DFT results

- hexagonal scandium disilicide (space group #191): GGA-PBEsol E_form -0.46 eV per atom
- monoclinic Mg1 Sb2 Si1 (space group #8): r²SCAN E_form -0.07 eV per atom
- tetragonal Cd1 In2 Mg1 Pt2 (space group #115): HSE E_form -0.58 eV per atom
- cubic Ba1 Cl6 Si1 (space group #225): GGA-PBEsol E_form -1.55 eV per atom
- YPtAu2 (space group I4/mmm): r²SCAN E_form -0.83 eV per atom
- trigonal Cd3 S2 Te4 Zn3 (space group #156): HSE E_form -0.62 eV per atom
- AgZnSO4F (space group C2/c): BEEF-vdW E_form -1.38 eV per atom
- Ta7Pt (space group I4/mmm): r2SCAN+SOC E_form -0.21 eV per atom